Within r2SCAN+rVV10, FeSeS (P21/c, #14) is found to have a calculated largest eigenvalue gap in the neighborhood of the Fermi level of 1.031 eV and a calculated HOMO-LUMO gap of 1.031 eV.
PtPd2Ag6 (C2/m, #12) was studied in DFT (PBEsol), where its lowest optical-branch frequency at the BZ center (negative for an imaginary mode) equals 68.82 cm-1.
A sheet of TiSn4S5Se5 (Cm) (2 layers) was studied in rVV10 (remark: doubtful), where its E_vac − E_CBM equals 5.86 eV.
A neutral vacant Y site (16-fold site) in YAgAl2 (C2/m, #12) (36-atom supercell, referenced to the pure elements) was studied in HSE06 hybrid DFT (remark: doubtful: it includes the strain energy of another functional's geometry), where its E_f equals 2.91 eV.
Ag at the Ir position in TiIrCo6 (P4/mmm, #123) (site fraction 1/4) was studied in r2SCAN meta-GGA (remark: doubtful), where its substitutional energy equals 1.22 eV.
a (100)-oriented Sc3BiTe2 surface (I4/mmm, #139) (8.3 Å thick) was studied in HSE06 hybrid DFT, where its DOS within ~0.2 eV of E_F equals 0.584 states/eV per atom.
A neutral vacant Se site (site 1 of 4) in ordered Hf0.75Zr0.25S0.5Se1.5 (Cm, #8) (36-atom supercell, referenced to the pure elements) was studied in HSE06+D3(BJ) (remark: doubtful: it includes the strain energy of another functional's geometry), where its E_f equals 4.14 eV.
Pt at the B position in cubic BAs (F-43m, #216) (site fraction 1/27) was studied in DFT-LDA (remark: doubtful), where its total magnetic moment per cell equals 0.043 μ_B and its highest spin moment of any atom equals 0.010 μ_B.
An atomically thin sheet of Zr2TaS6 (C2/m, #12) (thickness 1 layer) was studied in rVV10, where its ΔE_f equals -1.40 eV/atom.
A neutral vacant Y site in Y3GaN (Pm-3m, #221) (supercell size: 40 atoms) was studied in DFT (PBEsol), where its DOS within ~0.4 eV of E_F equals 0.374 states/eV per atom.
Nb10Ge7 (P-31m, #162) was studied in DFT (PBEsol), where its volume per atom equals 16.4 Å^3/atom.
Within r2SCAN meta-GGA, a neutral vacant Ca site in CaYPt2 (P4/mmm, #123) (supercell size: 32 atoms) is found to have an average outward relaxation of the first-neighbor shell around the defect of -0.020 angstrom and a largest atomic shift in the host crystal of 0.197 angstrom.
a (110)-oriented BeCN2 surface (I-42d, #122) (10.9 Å thick) was studied in r2SCAN+D4, where its E_vac − E_CBM equals 1.95 eV.
Within r2SCAN+D4, a substitutional Te impurity in a sheet of At (site fraction 1/32) is found to have a total magnetic moment per cell of 1 μ_B and a highest spin moment of any atom of 0.376 μ_B.
Within DFT (PBEsol), Ca3Ag7Zn2 (R-3m, #166) is found to have a compression modulus of 73 GPa.
Ti2Ag3AuGa2 (P4mm, #99) was studied in MACE-MPA-0 (machine-learned potential), where its compression modulus equals 88 GPa.